Computed values

SiMe3(NMe2) adsorbed on amorphous HfO2 with 6.7 F per nm², coverage 0.84 per nm², intact
functional: r2SCAN+rVV10
remark: not checked against measurements; one small patch, and a learned potential made the glass; the surface is metastable, as it has a lower form
E_slab+ads − E_slab − E_ads,free: -1.56 eV

acetic acid adsorbed on Si(111), with one CH3 on each top Si atom, coverage 0.87 per nm², intact
functional: RPBE-D3//r2SCAN+rVV10
remark: not checked against measurements
E_slab+ads − E_slab − E_ads,free: -0.24 eV

SiMe3(OMe) adsorbed on α-quartz SiO2(0001) with 9.7 geminal silanols per nm², adsorbed without dissociation, 0.70/nm²
functional: HSE06-D3//r2SCAN+rVV10
remark: the same calculation in r2SCAN+rVV10 missed its lab check
E_slab+ads − E_slab − E_ads,free: -0.68 eV

CF3COOH/α-MoO3(010) adsorption system, bare surface, adsorbed without dissociation, 0.77/nm²
functional: ωB97M-V//r2SCAN+rVV10
remark: not checked against measurements
E_slab+ads − E_slab − E_ads,free: -0.49 eV

CH3CHNCH3(ads) on Al3Sc(111) with Al/Sc termination
functional: optB88-vdW//rev-vdW-DF2
remark: the same calculation in rev-vdW-DF2 missed its lab check
chemisorption or physisorption energy (negative if bound): -1.82 eV
formation energy w.r.t. CH4(g) + NH3(g) + H2(g): 1.59 eV

CH3 adsorbed on Rh(111) already carrying 6.0 Cl adatoms per square nanometre, 1.01 nm² surface supercell
functional: optB88-vdW//rev-vdW-DF2
remark: the same calculation in rev-vdW-DF2 missed its lab check on clean surfaces
chemisorption or physisorption energy (negative if bound): -2.06 eV
change in adsorption energy relative to the clean surface (positive = weaker binding): -0.07 eV

HCl on an otherwise clean Cu(111) surface, adsorbed without dissociation, 1.14/nm²
functional: rev-vdW-DF2
remark: the same calculation in r2SCAN+rVV10 missed its lab check
E_slab+ads − E_slab − E_ads,free: -0.19 eV

O2 adsorbed on RhSi(011) (MnP type, b < a < c setting) with Si termination
functional: rev-vdW-DF2
remark: this method missed its lab check
chemisorption or physisorption energy (negative if bound): -2.20 eV
formation energy referenced to gas-phase H2O and H2: 2.65 eV

H2 surface species on C54-TiSi2(131) with Si and Ti in the outermost layer (axis lengths a < b < c)
functional: r2SCAN+rVV10//rev-vdW-DF2
remark: the same calculation in rev-vdW-DF2 missed its lab check
chemisorption or physisorption energy (negative if bound): -0.43 eV

TaCp(CO)4 adsorbed on Al-terminated Al3Ta(110)
functional: optB88-vdW//rev-vdW-DF2
remark: the same calculation in rev-vdW-DF2 missed its lab check
chemisorption or physisorption energy (negative if bound): -0.89 eV
formation energy referenced to solid Ta and gas-phase CH4, H2O and H2: 11.62 eV

RuCp2 adsorbed on 4H-SiC(0001), with one OH on each top Si atom, adsorbed without dissociation, 1.02/nm²
functional: RPBE-D3//r2SCAN+rVV10
remark: not checked against measurements; an idealized termination
E_slab+ads − E_slab − E_ads,free: -0.51 eV

SiH(NMe2)3 adsorbed on bare NiAl(110), adsorbed without dissociation, 1.08/nm²
functional: rev-vdW-DF2
remark: the same calculation in r2SCAN+rVV10 missed its lab check; at best metastable, as a reacted form is lower in r2SCAN+rVV10
E_slab+ads − E_slab − E_ads,free: -0.98 eV